Simulation summary

When SrAg6P2 in No. 123 is calculated with r²SCAN, the stiffness matrix element C11 is 120 GPa, the stiffness matrix element C12 is 60.7 GPa, the stiffness matrix element C13 is 69.4 GPa, the stiffness matrix element C33 is 113 GPa, the stiffness matrix element C44 is 30.6 GPa and the stiffness matrix element C66 is 39.2 GPa.